First-principles data

DFT (r2SCAN) run on orthorhombic LuPaO4 (space group Pmmn, orthorhombic) finished: V/N = 12.6 A^3/atom
r2SCANh run on orthorhombic Ag48HgS23 (space group Amm2, orthorhombic) finished: V/N = 20.8 A^3/atom
r2SCANh run on triclinic Ag32OsO2(N2SO2)7N2 (space group P1, triclinic) finished: V/N = 15.2 A^3/atom
optB86b-vdW run on monoclinic AuInO2F2 (space group P2/m, monoclinic) finished: V/N = 14.8 A^3/atom
r2SCAN+rVV10 run on trigonal Hf2BTe2 (space group P-3m1, trigonal), without spin polarization finished: V/N = 22.4 A^3/atom
DFT (r2SCAN) run on rhombohedral MnCo2Ni2Al5 (space group R-3m, rhombohedral) finished: V/N = 12.1 A^3/atom
DFT (r2SCAN) run on orthorhombic NaNi34Zn23GaGe5 (space group Cmmm, orthorhombic) finished: V/N = 11.7 A^3/atom
r2SCANh run on Li3ZrNbTe2O12 (space group P1) finished: V/N = 10.9 A^3/atom